Computed values

[MACE-MPA-0+D3(BJ) (machine-learned potential)] tetragonal Be2GeSiP4 [I-4, #82]: bulk modulus B_0 = 99 GPa
[PBEsol] orthorhombic La2Ni2Ga [Cmmm, #65], (100) surface, slab thickness = 7.9 Å: surface energy σ = 1.23 J/m2
[PBEsol] monoclinic W2Mo2P5As3 [Cm, #8]: density of states N(E) averaged over approximately E_F ± 0.4 eV = 0.217 states/eV per atom
[PBEsol] monoclinic SrAgBiSe3 [P21/m, #11], Sb dopant on a Bi site (SbBi), 1 in every 4 substituted: energy of substitution = 0.39 eV
[r2SCAN+SOC] cubic ordered Hf0.25Zr0.75P [Pm-3m, #221], neutral Zr vacancy (VZr), vs. pure elements, 32 atoms/cell (remark: doubtful): ΔE_f = 2.89 eV
[HSE06] tetragonal Sr2Cu3ZnSn4 [P-4m2, #115]: density of states N(E) averaged over approximately E_F ± 0.4 eV = 0.298 states/eV per atom
[PBEsol] rhombohedral Sc4TlIn3Se8 [R-3m, #166]: bulk modulus B_0 = 48 GPa
[r2SCAN] In4GaTe5 [Immm], (010) surface, 12.3 Å film: work function Φ = 4.46 eV
[r2SCAN] HfRuCo2B [P2/m] (remark: doubtful: the average over energy may be far from the value at the Fermi level itself, and can even change the other way): density of states N(E) averaged over approximately E_F ± 0.4 eV = 0.351 states/eV per atom, spin polarization ratio near the Fermi energy = -43.96 %
[r2SCAN] Ba2CuO4 [I4/mmm], neutral O vacancy (next to 1 Cu), 35-atom cell, from the pure elements: ΔE_f = 0.63 eV
[HISS] corundum-type vanadium trioxide [R-3c, #167], (11-20) surface, slab thickness = 4.8 Å (remark: doubtful): CBM depth below vacuum = 3.85 eV
[MACE-MPA-0 (machine-learned potential)] monoclinic RuRh2Pt6 [C2/m, #12]: average volume per atom = 15.1 Å3/atom
[rVV10] 2H-niobium(IV) sulfide, Br dopant on a S site (BrS), x_Br = 25%: density of states N(E) averaged over approximately E_F ± 0.4 eV = 0.463 states/eV per atom
[HISS] tetragonal ZrPd9Sb2 [P4/mmm, #123]: density of states N(E) averaged over approximately E_F ± 0.4 eV = 0.334 states/eV per atom
[PBEsol] tetragonal ScPd2Cu [I4/mmm, #139]: minimum optical phonon frequency ω_min at the Γ point (imaginary modes negative) = 126.5 1/cm
[r2SCAN] Co [P6/mmm], (0001) surface, 11.2 Å film: surface energy σ = 2.69 J/m2 [measured: Co (phase not stated): mean surface energy 2.282 J/m² (high temperature, printed temperature unit doubtful)]
[PET-OMAD-S (machine-learned potential)] tetragonal BaInP [P4/nmm, #129]: Hill-averaged shear modulus G_H = 18.27 GPa, polycrystalline Young's modulus (Hill) = 46.00 GPa, second-order elastic constant C11 = 55.87 GPa, second-order elastic constant C12 = 32.79 GPa, second-order elastic constant C13 = 5.42 GPa, second-order elastic constant C33 = 87.19 GPa
[r2SCAN] cristobalite-like germanium(IV) selenide [I-42d, #122]: calculated max. energy gap near E_F = 1.984 eV, calculated HOMO-LUMO energy gap ΔE_HL = 1.984 eV [measured: GeSe2 (amorphous): optical gap 2.24 eV (298 K, approximate)]
[PBEsol] orthorhombic BaMo2F8 [Immm, #71], (010) surface, slab thickness = 8.3 Å (remark: not the ground state): net magnetization = 0.55 μ_B/atom
[HSE06] monoclinic Mg2TaN3 [C2/m, #12], (010) surface, slab thickness = 9.2 Å (remark: doubtful: it includes the strain energy of another functional's geometry): surface energy σ = 3.24 J/m2
[HSE06] Pb2HgO2Cl2 [C2/m], (010) surface, 7.8 Å film: E_vac − E_VBM = 6.47 eV
[MN12-SX] KAlSeS [C2]: median optical transition energy E_med = 7.234 eV
[r2SCAN] monoclinic La6SiP2Se3 [C2/m, #12], neutral H in an interstitial position (H(i)), 36 atoms/cell: density of states N(E) averaged over approximately E_F ± 0.4 eV = 0.343 states/eV per atom
[PBEsol] orthorhombic BaZnCl4 [Pbcn, #60], (001) surface, slab thickness = 10.2 Å: CBM depth below vacuum = 2.89 eV
[PBEsol] tetragonal CaNi4Si6 [I-42m, #121] (remark: without LO-TO splitting): top zone-centre optical mode = 457 1/cm
[HSE06+D3] α-ZrI2 [P21/m]: calculated band gap = 0.68 eV [measured: band gap 0.1 eV (α (β-MoTe2 type), approximate, electrical)]
[PBEsol+DMFT] RhSn2 [I4/mcm], (101) surface, 4.2 Å film: largest long-lived d-shell local moment in the paramagnetic state = 0.083 Bohr magnetons, instantaneous d-shell moment (maximum over sites) = 1.145 Bohr magnetons, mass enhancement m*/m = 1.088
[LDA] monoclinic TiVS3 [P21/m, #11], P dopant on a S site (P(S)) (4-fold site), 1 in every 18 substituted: density of states N(E) averaged over approximately E_F ± 0.4 eV = 0.653 states/eV per atom
[r2SCAN] monoclinic Mg2YCu9 [C2/m, #12], neutral Mg vacancy (VMg), 36 atoms/cell: density of states N(E) averaged over approximately E_F ± 0.4 eV = 0.406 states/eV per atom
[PET-MAD-S 1.6 (machine-learned potential)] Ca2Cu3Ge [P63/mmc]: average volume per atom = 17.4 Å3/atom
[HSE12] Y6MnSn2, (10-10) film, about 14 Å thick (on the ordered crystal's own axes), with Ge for the outermost Sn: calculated band gap = 0.00 eV
[HSE06] orthorhombic HfZrCoNi [Amm2, #38], (110) surface, slab thickness = 3.8 Å (remark: doubtful: it includes the strain energy of another functional's geometry): surface energy σ = 2.02 J/m2